perovskite CaTiO3 with 2 Ba for Ca and 2 Zr for Ti in 8 formula units, one quasi-random cell, stress-free, space group Cc, pseudocubic axes a ≤ b ≤ c by LDA (remark: not checked against measurements) => cell length a 3.861 angstrom, cell parameter along the b axis 3.861 angstrom, unit-cell edge length c 3.913 angstrom, cell volume divided by the number of formula units 58.32 Å^3
intact Hf–O bond near the amorphous HfO2/amorphous SiO2 interface, 0.9 Å into the amorphous HfO2 from interface 2, total charge 0, reaction: Hf-O + H2 → Hf-H + H-O by HSE06 (remark: one path at one site in one model; the bonds that change differ from those named; not checked against measurements) => activation barrier in the forward direction 1.30 eV, barrier height for the reverse reaction 0.58 eV, reaction energy 0.72 eV
4H-SiC, Re_C center, 4H structure, C(k) site, net charge +1, spin 2S = 2, Re off-center after relaxation, free-carrier scattering omitted, 1E20 defects/cc, isotropic average by r2SCAN + T-matrix and Boltzmann transport (remark: this method missed its lab check on dopants that give free carriers; leaves out scattering by the defect's spin or reorientation) => κL (300 K, defect mass perturbation only) 133 W/m-K
HfO2/SiO2/strained-Si0.75Ge0.25(001) stack (Si in-plane lattice parameter), Si atom (bonded to 1 O at 1.61 Å, 1 Cl at 2.06 Å and 2 Ge at 2.36 Å; bonded to the added Cl; 0.4 Å into the Si0.75Ge0.25 from the Si0.75Ge0.25/SiO2 interface at the channel's lower face) at a Si dangling bond (backed by two Ge and one O) with added Cl (charge 0; 0.5 Å into the amorphous SiO2 from the Si0.75Ge0.25/SiO2 interface at the channel's lower face) in a stack by PBEsol ΔSCF on HSE06 geometries (remark: atoms' shifts narrowly missed their lab check; one small model of the interface; the alloy is an ordered stand-in; the frozen core made Si's shifts 12% too large in test molecules) => Si 2p BE shift (reference: mean line position inside defect-free Si0.75Ge0.25) 1.58 eV, initial-state component of the Si 2p binding-energy shift, referenced to the average peak position inside the pristine Si0.75Ge0.25 1.06 eV, final-state contribution to the Si 2p binding-energy shift relative to the mean line inside defect-free Si0.75Ge0.25 0.52 eV
wurtzite AlN, nearest-neighbor Zn_Al–Ge_Al pair, charge 0, atom: Zn with 4 N at 2.00 to 2.06 Å, part of the defect by r2SCAN ΔSCF (remark: such values missed their lab check, which had only other elements) => ΔEB(Zn 2p) relative to Zn_Al (q = -1) 0.57 eV, Zn 2p BE shift due to initial-state effects, relative to the Zn-on-Al defect at q = -1 0.58 eV, core-hole screening contribution to the Zn 2p binding-energy shift with respect to substitutional Zn_Al with charge -1 -0.01 eV
O-deficient orthorhombic Pca2_1 ZrO2 with uncompensated vacancies on 3.12% of the O sites, lattice-matched to the (001) plane of the polar phase at 0% biaxial strain, in its own lowest-energy orientation, Zr32O62 supercell by r2SCAN+rVV10 (remark: not checked against measurements) => pseudocubic short-axis length 5.063 angstrom, second-longest pseudocubic lattice parameter 5.063 angstrom, largest pseudocubic lattice parameter 5.269 angstrom
hydroxylated monoclinic HfO2(-111), with 2.3 terminal OH, 2.3 bridging OH and 2.3 H2O per nm², Cl atom (bonded to Hf, and to Hf of the surface) of intact adsorbed HfCl4, coverage 0.76 per nm² by HSE06 ΔSCF on r2SCAN+rVV10 geometries (remark: its lab check passed, but had no case like this; a bond of the surface opens) => BE(Cl 2p3/2) relative to E_vac of the surface prior to adsorption (single-line experimental calibration) 204.01 eV
reaction Ni(tmeda)Cl* + AlH(CH3)2Cl* → Ni(tmeda)(CH3)Cl* + AlH(CH3)Cl* on Al-terminated NiAl(100), tmeda: tetramethylethylenediamine by harmonic transition-state theory on r2SCAN+rVV10//rev-vdW-DF2 (remark: the same calculation in rev-vdW-DF2 missed its lab check on barriers; a bond is so stretched that an adsorbate may be little more than its pieces; only an estimate, as no saddle converged) => log10 of the forward rate coefficient in s⁻¹ per surface site at 200 °C, for unit coverages of the reactants 3.6, log10 of the forward rate coefficient in s⁻¹ per surface site at 300 °C, for unit coverages of the reactants 5.1, log10 of the forward rate coefficient in s⁻¹ per surface site at 400 °C, for unit coverages of the reactants 6.2, log10 of the reverse rate coefficient in s⁻¹ per surface site at 300 °C, for unit coverages of the reacting species 9.8
monoclinic (P21/c) ZrO2 with Sc on 12.5% of the cation sites and Mo on 6.25% of the cation sites, stress-free, one quasi-random Zr26Sc4Mo2O64 cell by r2SCAN+rVV10 (remark: not checked against measurements) => one third of the trace of the optical dielectric tensor 5.10
W on Hf's site near the interface of amorphous HfO2 on monolayer WSe2, 5.9 Å into the amorphous HfO2 from interface 1, at a site bonded to 7 O by r2SCAN+rVV10 (remark: one site in one model; shallow levels aren't counted) => energetically favored charge state with EF at the top of the valence band of monolayer WSe2 2 e, energetically favored charge state for a Fermi energy at the bottom of the conduction band of single-layer WSe2 0.00 e
ZrHfO4 (space group Pc, #7), Y_Zr center, polar orthorhombic phase, Hf and Zr in alternate (001) planes, charge +1, spin 1, about C1 symmetry, nucleus: Y with 8 O at 2.14 to 3.04 Å, part of the defect, 2.38 Å from the atom with the most spin by DD-PBE0 on HSE06 geometries (remark: a lower, rearranged state exists) => spin density integrated over the atom's Voronoi cell -0.005 electrons
RuAl (space group Pm-3m), randomly placed Mg atoms on Ru sites, 11.8 per 100 lattice sites, or 24% of the Ru sites by PBEsol => typical spacing from one magnesium atom to the closest other magnesium atom 3.12 angstrom, typical nearest-neighbor distance from Mg to Ru 2.87 angstrom, typical nearest-neighbor distance from Mg to Al 2.66 angstrom, typical spacing from one ruthenium atom to the closest other ruthenium atom 3.00 angstrom, typical nearest-neighbor distance from Ru to Al 2.51 angstrom, typical spacing from one aluminum atom to the closest other aluminum atom 2.81 angstrom
tetragonal (P42/nmc) phase of Hf0.75Zr0.25O2 doped with Ba on 6.25% of cation sites, with 3.12% of the O sites vacant for charge compensation, 0 GPa, Hf23Zr7Ba2O62 quasirandom supercell, single configuration by r2SCAN+rVV10 (remark: the tetragonal cell is distorted, and is tetragonal only on average) => cell volume normalized per cation site 34.01 Å^3
MoOCl4* → MoCl4* + O* on Si-terminated tetragonal MoSi2(112) with 16.9 preadsorbed Si atoms/nm², surface cell area 1.24 nm² by RPBE//rev-vdW-DF2 (remark: the layer has a lower arrangement that the search missed; the surface itself rearranges; counts from the reactant's rearranged layer; only an estimate, as no saddle converged; the clean surface's value is doubtful) => transition-state energy relative to that on the clean surface, both referenced to the gas phase 0.01 eV
monoclinic ZrO2, nearest-neighbor V_O–Sc_Zr pair, charge 0, spin 1/2, on the O site with 3 Zr at a mean 2.09 Å, about C1 symmetry, nucleus: Zr with 7 O at 2.06 to 2.27 Å, 3.4 Å from the atom with the most spin by r2SCAN on HSE06 geometries (remark: hardly checked against measurements for such a metal; much of the isotropic part may be the PAW potential's error; the isotropic part is numerically unsure by about 3 MHz; the orbital term is left out, and may be large; the isotropic part lacks core polarization; in a test radical the isotropic part was over 25% off the all-electron value) => isotropic ⁹¹Zr HFCC -7.69 MHz
aqueous [Zn(NO3)3(H2O)3]⁻, octahedral, singlet, ligand bound by 3 O; ligand, in any protonation state: nitrate by ωB97M-V/SMD//B3LYP-D4 with 12 explicit outer waters => net IAO charge on the outer-sphere waters -0.10 e
alpha-Ge, nearest-neighbor Bi_Ge–Al_Ge pair, at the measured lattice, charge 0, atom: Al with 3 Ge at 2.42 Å and 1 Bi at 2.68 Å, part of the defect by r2SCAN => ground-state Bader charge of Al 1.80 e
a-HfAl2O5, reaction Al-O + H2 → Al-H + H-O of one molecule with one Al-O bond, at one 1.73 Å bond selected for low product energy, attacked Al coordinated by 4 O, leaving O by 3 Al, Al–O–Al angles of 116° and 125° to the breaking bond by transition-state theory on r2SCAN+rVV10 (remark: not checked against measurements; a learned potential made the glass; the search is unsure in glasses with a metal; the attacked bond doesn't fully break; no tunnelling or back reaction) => log10(k/s⁻¹) at 400 °C, with the molecule already next to the bond 5.6, base-10 logarithm of the per-bond reaction rate in s⁻¹ under equilibrium with the gas phase (p = 1 bar, T = 400 °C) -4.7, log10(k/s⁻¹) at 900 °C, with the molecule already next to the bond 8.5, base-10 logarithm of the per-bond reaction rate in s⁻¹ under equilibrium with the gas phase (p = 1 bar, T = 900 °C) 0.1
complexation reaction [Rh(H2O)6]³⁺ + C3H2O4²⁻ = [Rh(C3H2O4)(H2O)4]⁺ + 2 H2O in water, ligand, in any protonation state: malonate by ωB97M-V/SMD//B3LYP-D4 with no outer waters (remark: this method missed its lab check; the method's mean absolute error on like measurements is 9.3 log units) => binding constant expressed as log10 K at 25 °C 28.2, standard Gibbs free energy change for the reaction at 25 °C -161.0 kJ/mol
boron ad-atom on a single freestanding sheet of 2H-phase MoTe2 by HSE06 => highest stable charge state 1 e, q_min (stable charge states) -1 e
h-BN (space group P63/mmc, #194), nearest-neighbor Si_B–O_N pair, at the measured lattice, charge -1, spin 1/2, about C1 symmetry, nucleus: B with 3 N at 1.43 to 1.47 Å, 2.87 Å from the atom with the most spin by HSE06 (remark: this charge is never the stable one) => CQ(¹¹B) 3.64 MHz, quadrupole asymmetry parameter 0.15, spin density integrated over the atom's Voronoi cell 0.005 electrons, atomic s spin population ρs (PAW sphere) 0.001 electrons, p-orbital spin population in the atom's PAW sphere 0.002 electrons
α-Al2O3, nearest-neighbor Cu_i–Ca_Al pair, charge-state-specific ground-state geometry by HSE06 (remark: the supercell may bias an open shell's anisotropy; not checked against measurements) => linear strain dependence of the formation energy under in-plane biaxial tension on (001), defect charge +2, Fermi level pinned at the valence band edge -350 meV/%, dE_f/dε for uniaxial stress ∥ [100] (ε > 0 in tension, q = +2, EF = E_VBM, min. over orientations) -137 meV/%, max ∂E_form/∂ε for [100] uniaxial stress, tension positive, maximum taken over orientations, charge state q = +2, εF = VBM -113 meV/%
uncoated θ-TaN(0001) whose outermost layer is Ta, ordered monolayer of the amine C12H27N (R-NH2 → RNH2*, R = dodecyl) by BEEF-vdW on rev-vdW-DF2 geometries (remark: this kind of calculation missed its lab check) => grafting density giving the lowest per-molecule energy (of 3.84, 4.48 and 5.38) 4.48 molecules/nm²
clean α-quartz SiO2(0001) with its dangling bonds closed by Si-O-Si linkages, reaction GaMe3 → GaMe2* + Me* (dissociative adsorption), 1.44 nm² supercell by transition-state theory on HSE06-D3(BJ)//r2SCAN+rVV10 (remark: r2SCAN+rVV10 missed its lab check on barriers; may be largely strain) => log10 of the rate constant (s⁻¹) for reaction from the adsorbed state at 300 °C -16.1, log10 of the rate constant (s⁻¹) for reaction from the adsorbed state at 400 °C -12.1
amorphous In-Zn oxide (In:Zn = 1:1), O atom (bonded to 3 In and 1 Zn; to 2 In and 1 Zn without the defect; 3.22 Å from the defect) at interstitial H (charge -1; as H on metal; nearest metals Zn at 1.7 Å, Zn at 1.8 Å, Zn at 2.8 Å, Zn at 3.1 Å and In at 3.5 Å) by r2SCAN (remark: such values missed their lab check; a learned potential made the glass; usually not the lowest form at this charge) => C_Q(¹⁷O) 2.99 MHz, η (EFG) 0.26
InGaZnO4 (amorphous, low density, 4.75 g/cm³), O atom (bonded to 2 In and 1 Ga; to 2 In, 1 Ga and 1 Zn without the defect; 3.17 Å from the defect) at an O vacancy with one H 4.1 Å away (charge +1; as H on metal; the missing O was bonded to 2 Ga and 1 Zn; the metals nearest to the vacant site are Zn at 2.0 Å, Ga at 2.5 Å, Ga at 3.3 Å, In at 3.6 Å and In at 3.7 Å) by LAK on r2SCAN geometries (remark: such values missed their lab check; a learned potential made the glass; includes a lasting rearrangement of the glass) => C_Q(¹⁷O) 3.92 MHz
cleavage of the Si–Br bond in Si(SiH3)3–Br (a cluster model of halogen-etched silicon) by HF in aqueous solution, 6 extra explicit H2O, [etchant] = 1 M, associative pathway by PBE0-D3(BJ)/SMD//B3LYP-D4 (remark: this method missed its lab check; in ωB97M-V/SMD it lies below a neighboring minimum, so is no barrier from that side) => free energy at 25 °C of the second activated complex (2 hydrogen transfers) relative to the sum of the individual reactant free energies 0.6 kJ/mol
amorphous Ga2O3, O atom (bonded to 3 Ga; 2.42 Å from the defect) at an O vacancy (charge +2; the missing O was bonded to 3 Ga; nearest metals Ga at 2.1 Å, Ga at 2.1 Å, Ga at 2.2 Å, Ga at 3.1 Å and Ga at 3.1 Å) by r2SCAN (remark: not checked against measurements; a learned potential made the glass; without the cell's charged background, about 0.2 eV higher per unit of positive charge; with the core hole its sign may differ) => O 1s binding energy shift in the initial-state approximation, relative to the O mean in the pristine film 0.05 eV, O 1s binding energy shift in the initial-state approximation, relative to the same atom without the defect 0.51 eV
ZrSiO4 (space group I41/amd), P on Si's site next to a vacancy of Zr, charge -1 by r2SCAN (remark: such values missed their lab check) => initial-state O 1s core-level binding-energy shift relative to the perfect crystal, averaged over 2 atoms 4.6 Å from the defect center -0.15 eV
cubic TiRu (space group Pm-3m, #221), vacancy-mediated migration of La, Ti-site substitutional–vacancy pair, vacancy also on the Ti site by r2SCAN => Bader atomic charge of lanthanum in the transition-state configuration 0.93 e, local magnetic moment on La in the transition state 0 Bohr magnetons, relaxation volume ΔV_rel at the transition state 12.3 Å^3, minimum La-Ru distance at the transition state 2.71 angstrom, minimum La-Ti distance at the transition state 3.16 angstrom
zinc-blende SiGe (space group F-43m, #216), Ag_Si center, an ordered alloy, charge +1, spin 1, about Cs symmetry, nucleus: Ge with 4 Si at 2.40 Å, 3.84 Å from the atom with the most spin, mean of 2 alike by HSE06 (remark: the isotropic part lacks core polarization) => ⁷³Ge principal hyperfine coupling constant of smallest magnitude -2.47 MHz, intermediate-magnitude principal value of the ⁷³Ge hyperfine tensor -2.56 MHz, principal ⁷³Ge HFCC of greatest magnitude -5.85 MHz
polar orthorhombic (Pca21) Hf0.25Zr0.75O2 with Ga on 12.5% of the cation sites and compensating vacancies on 3.12% of the O sites, fully relaxed (zero stress), one Zr21Hf7Ga4O62 SQS realization, single ferroelectric domain, Voigt axes 1 ∥ long lattice vector and 3 ∥ P counted from fluorite by PBEsol (remark: not checked against measurements; the polar phase is strongly distorted) => stiffness tensor element c11 294 GPa, stiffness tensor element c22 344 GPa, stiffness tensor element c33 350 GPa, stiffness tensor element c23 120 GPa, stiffness tensor element c13 93 GPa, stiffness tensor element c12 121 GPa